- α-Al2O3 [R-3c], Mg on Al's site next to Zr on Al's site, charge -1, spin 1/2, about C1 symmetry, nucleus: O with 2 Al at 1.78 to 1.89 Å, 1 Mg at 1.98 Å and 1 Zr at 2.15 Å, 2.15 Å from the atom with the most spin: DD-PBE0 on HSE06 geometries Fermi contact hyperfine coupling a_iso of ¹⁷O -5.22 MHz, anisotropic part b of the ¹⁷O hyperfine interaction (A∥ = a_iso + 2b) -3.43 MHz, CQ(¹⁷O) 2.06 MHz, Voronoi atomic spin population ρ 0.038 electrons
- monoclinic ZrO2 [P21/c, monoclinic], nickel dopant on a zirconium site, charge -1, spin 1/2, about C1 symmetry, nucleus: O with 2 Zr at 2.01 to 2.09 Å and 1 Ni at 2.18 Å, 2.18 Å from the atom with the most spin: DD-PBE0 on HSE06 geometries Fermi contact hyperfine coupling a_iso of ¹⁷O -52.1 MHz, anisotropic part b of the ¹⁷O hyperfine interaction (A∥ = a_iso + 2b) -11.8 MHz, CQ(¹⁷O) -2.25 MHz, Voronoi atomic spin population ρ 0.070 electrons
- α-quartz SiO2 [P3221, trigonal], defect pair of a hafnium dopant on a silicon site and interstitial oxygen, charge +2, spin 1, about C1 symmetry, nucleus: O with 1 O at 1.22 Å and 1 Si at 1.90 Å, 1.22 Å from the atom with the most spin: DD-PBE0 on HSE06 geometries Fermi contact hyperfine coupling a_iso of ¹⁷O -56.0 MHz, anisotropic part b of the ¹⁷O hyperfine interaction (A∥ = a_iso + 2b) 34.0 MHz, CQ(¹⁷O) -10.5 MHz, Voronoi atomic spin population ρ 0.700 electrons
- HfZrO4 [Pc, monoclinic], defect pair of a scandium dopant on a hafnium site and hydrogen at an interstitial site, polar orthorhombic phase, Hf and Zr in alternate (001) planes, charge +1, spin 1/2, about C1 symmetry, nucleus: O with 1 Hf at 2.03 Å, 1 Sc at 2.11 Å and 1 Zr at 2.16 Å, 2.65 Å from the atom with the most spin: r2SCAN on HSE06 geometries (remark: in a test radical the isotropic part was over 25% off the all-electron value) Fermi contact hyperfine coupling a_iso of ¹⁷O -13.8 MHz, anisotropic part b of the ¹⁷O hyperfine interaction (A∥ = a_iso + 2b) -14.0 MHz